DFT results

Q: What does r²SCAN+rVV10 give for a Se vacancy with added F near the interface of amorphous HfO2 on monolayer WSe2 (1.6 Å into the monolayer WSe2 from interface 1) (remark: one site in one model; a metastable level in HSE06; the same calculation in HSE06 missed its lab check)?
A: The (+1/0) charge transition level above the VBM of monolayer WSe2 is 0.72 eV.